compound, case, method, remark, ¹⁷O quadrupolar coupling constant C_Q [MHz]
amorphous In-Ga-Zn oxide (In:Ga:Zn = 1:3:6), "O atom (bonded to 3 Ga; 2.90 Å from the defect) at interstitial H (charge +1; as a hydroxyl; nearest metals Ga at 2.4 Å, Ga at 2.5 Å, Zn at 2.6 Å, Zn at 2.7 Å and Ga at 2.9 Å)", HSE06 on r2SCAN geometries, such values missed their lab check; a learned potential made the glass, 5.13
amorphous In-Zn mixed oxide with a molar In-to-Zn ratio of 2:1, "O atom (bonded to 4 In at 2.05 to 2.23 Å), pristine structure from quench run 8", r2SCAN with semicore states, "such values missed their lab check; a learned potential made the glass; the sign means little, as η is near 1", 1.84